Simulation summary

r2SCAN+rVV10 gives Ta2O5(100) (C2/c)/Bi2MgO6(101) (P4_2/mnm) a work of separation per unit area of 1.61 J/m^2, a shortest interfacial contact distance of 2.09 Å and an interfacial dipole of 1.05 eV.
r2SCAN+rVV10 predicts that YF3(010) (Pnma)/TaN(100) (Fm-3m) (remark: this method missed its lab check) has an out-of-plane static ε_r of the film of 8.96.
r²SCAN gives the Si(100)–ErAu interface a specific interface energy γ_i of 0.55 J/m^2.
r2SCAN+rVV10 with HSE06 band edges predicts that a Nb3Sn(110) (Pm-3n)/PtO2(010) (Pnnm) Schottky contact (remark: this method failed a lab check: a barrier's change between two metals on one substrate) has a Schottky barrier to the conduction band of 0.52 eV and a Schottky barrier to the valence band of 1.59 eV.